sillenite-type Bi$_{12}$GeO$_{20}$, absolute temperature 300 K by DFT-r2SCAN -> frequency below which heat is carried (50%) 30 cm-1, frequency below which heat is carried (90%) 227 cm-1
NaSr$_3$TaO$_6$ (space group R$\bar{3}$c), absolute temperature 300 K by DFT-r2SCAN -> frequency below which heat is carried (50%) 58 cm-1, frequency below which heat is carried (90%) 153 cm-1
UNCl (space group P4/nmm), absolute temperature 300 K by DFT-r2SCAN -> frequency below which heat is carried (50%) 80 cm-1, frequency below which heat is carried (90%) 413 cm-1
K2SnAs2S6 (space group P-3), at 600 K by r2SCAN+rVV10 -> frequency below which heat is carried (50%) 37 cm-1, frequency below which heat is carried (90%) 112 cm-1
O3-LiCrO$_2$, absolute temperature 600 K by r2SCAN+U -> frequency below which heat is carried (50%) 173 cm-1, frequency below which heat is carried (90%) 479 cm-1
Hg$_2$Mo$_2$O$_7$ (space group P$\bar{1}$), absolute temperature 600 K by DFT-r2SCAN -> frequency below which heat is carried (50%) 50 cm-1, frequency below which heat is carried (90%) 697 cm-1
OsPS (space group P21/c), at 300 K by DFT-r2SCAN -> frequency below which heat is carried (50%) 88 cm-1, frequency below which heat is carried (90%) 160 cm-1
AgIn$_5$Se$_4$S$_4$ (space group P$\bar{4}$2m), absolute temperature 600 K by r2SCAN+rVV10 -> frequency below which heat is carried (50%) 27 cm-1, frequency below which heat is carried (90%) 74 cm-1
Pd$_3$P$_2$S$_8$ (space group P$\bar{3}$m1), absolute temperature 600 K by r2SCAN+rVV10 -> frequency below which heat is carried (50%) 34 cm-1, frequency below which heat is carried (90%) 207 cm-1
Mg$_{14}$NiMnO$_{16}$ (space group Pmmm), absolute temperature 600 K by r2SCAN+U -> frequency below which heat is carried (50%) 93 cm-1, frequency below which heat is carried (90%) 320 cm-1
MgPSeS2 (space group C2/m), at 600 K by r2SCAN+rVV10 -> frequency below which heat is carried (50%) 47 cm-1, frequency below which heat is carried (90%) 94 cm-1
Y3SbO3 (space group C2/m), at 300 K by DFT-r2SCAN -> frequency below which heat is carried (50%) 51 cm-1, frequency below which heat is carried (90%) 198 cm-1